## (110) Ca2PtPd surface [#225], slab thickness = 7.3 Å
HSE06 hybrid DFT results
calculated band-gap energy: 0.00 eV

## V12Mo2SiGe [#202]
DFT (PBEsol) results
density of electronic states g(E) within roughly 0.4 eV on either side of the Fermi level: 0.972 states/eV per atom
E_mix (ref. V6MoSi and V6MoGe, both Pm-3): -0.580 meV/atom